First-principles data

trigonal Ni7Fe2 in P-31m was studied in r²SCAN, where its density of electronic states g(E) within roughly 0.4 eV on either side of the Fermi level equals 0.894 states/eV per atom, its spin polarisation of the electronic states near the Fermi level equals -64.54 % and its largest local magnetic moment (spin contribution) equals 2.996 μB.
Within HSE, a (110)-oriented slab of CoRh (approx. thickness: 9 Å, orientation: {100} (parent cubic basis), substitution: Ni for outermost Co) is found to have a net magnetic moment μ of 1.4 μB per atom.
A neutral sulfur-site vacancy in rhombohedral Mo3S3Br in R-3 (relative to the pure elements, supercell of 28 atoms) was studied in GGA-PBEsol, where its formation enthalpy equals 3.6 eV.
Within r²SCAN, monoclinic Zn6HgCdTeSe7 in Cm is found to have a CBM effective mass of 0.10 mₑ.
cubic Tl2PdF6 in Fm-3m was studied in HSE, where its computed min. direct gap equals 3.700 eV.
tetragonal Al4PdPt3Sr2 in P-4m2 was studied in r²SCAN, where its unit-cell edge length a equals 4.425 Å and its unit cell dimension c equals 10.09 Å.
Copper substituting for iron (next to 4 Al and 10 Fe) in tetragonal AlFe3 in P4/mmm (substituted fraction x = 1/24) was studied in GGA-PBEsol, where its unit-cell edge length a equals 2.923 Å, its unit cell dimension c equals 5.400 Å, its ⟨d⟩ from the doped site to its 14 NNs equals 2.644 Å and its ΔV/V (per-atom volumes) equals -0.168 %.
Manganese substituting for vanadium in 211 MAX phase AlV2C (substituted fraction x = 1/16) was studied in OFR2, where its density of electronic states g(E) within roughly 0.4 eV on either side of the Fermi level equals 0.594 states/eV per atom.
Within DD-RSH-CAM, monoclinic ScYN2 in C2/m is found to have a computed maximum bandgap in the neighbourhood of the Fermi energy of 1.107 eV and a computed energy separation between the highest filled and lowest empty states of 1.107 eV.
The (11-20) surface of rhombohedral AlZnBa2 in R3m (film 4.5 angstroms in thickness) was studied in r²SCAN, where its average distance from each atom to its closest neighbor equals 2.903 Å, its distance between the top and bottom atomic planes of the slab equals 2.636 Å and its minimum distance between any two atoms equals 2.474 Å.
A substitutional rhenium impurity (11-fold site) in omega-Ti (substituted fraction x = 1/36) was studied in GGA-PBEsol, where its density of electronic states g(E) within roughly 0.4 eV on either side of the Fermi level equals 1.226 states/eV per atom.
The (010) surface of monoclinic Zn3BeSeTe3 in Cm (film 8.3 angstroms in thickness) was studied in PBEsol+D3(BJ), where its ionization potential (IP) equals 5.4 eV.
hexagonal NiZrMg in P-62m was studied in MVS, where its density of electronic states g(E) within roughly 0.4 eV on either side of the Fermi level equals 0.793 states/eV per atom.
Within HSE, tetragonal Zn2CdSTe2 in I-4m2 is found to have a computed maximum bandgap in the neighbourhood of the Fermi energy of 1.697 eV and a computed energy separation between the highest filled and lowest empty states of 1.697 eV.
Platinum substituting for tin in 4H-SnS2 (substituted fraction x = 1/8) was studied in r2SCAN+rVV10, where its substitution energy equals 0.1 eV.
The (010) surface of monoclinic LuSeO3F in P21/m (film 13.8 angstroms in thickness) was studied in GGA-PBEsol, where its ionization potential (IP) equals 6.8 eV.
The (010) surface of Sr2HfTe4 in Pbam (6.6 Å film) was studied in HSE, where its computed energy band gap equals 1.3 eV.
CaH2PbO2Br2 in Cm was studied in HSE, where its volume per atom equals 19 Å^3/atom.
Lithium substituting for germanium in hexagonal Y5Ge3 in P63/mcm (8.33% Li-doped) was studied in GGA-PBEsol, where its density of electronic states g(E) within roughly 0.4 eV on either side of the Fermi level equals 0.754 states/eV per atom.
Within optB86b-vdW, rock-salt ZrN in Fm-3m is found to have a density of electronic states g(E) within roughly 0.2 eV on either side of the Fermi level of 0.338 states/eV per atom and a mean Fermi velocity ⟨vF⟩ of 10.05 10⁵ m/s.
Within HISS, a neutral sulfur-site vacancy in a sheet of Ga2TeS (32 atoms per supercell) is found to have a computed maximum bandgap in the neighbourhood of the Fermi energy of 1.344 eV and a computed energy separation between the highest filled and lowest empty states of 1.344 eV.
Within SCAN+rVV10, orthorhombic Sn5Ca3 in Cmcm is found to have a computed energy band gap of 0.0 eV.
The (11-20) surface of rhombohedral AgAu2RhMg4 in R-3m (film 9.1 angstroms in thickness) was studied in PET-MAD-S 1.6 (machine-learned potential), where its specific surface energy equals 1.1 J m-2.
Within r²SCAN, the (11-20) surface of rhombohedral AlCdAsSe in R3m (film 8.2 angstroms in thickness) is found to have an electron affinity χ of 3.8 eV.